First-principles data

When a surface Al atom (bonded to 3 O, and to I of the adsorbate; 0.6 Å above the adsorbate-free surface's top heavy atom; one of 2 alike) beside reacted SiH2I2 (split into SiH (on O), H (on Al) and 2 × I (on Al)) on Al₂O₃(0001) (α phase, clean surface) (coverage 0.73 per nm²) is calculated with r2SCAN ΔSCF on r2SCAN+rVV10 geometries (remark: its lab check passed, but had no case like this; its calibration, in a metal, may not carry over; other products may be lower), the core-level Al 2p3/2 binding energy (from the vacuum level of the adsorbate-free surface, calibrated to one measured line) is 78.22 eV.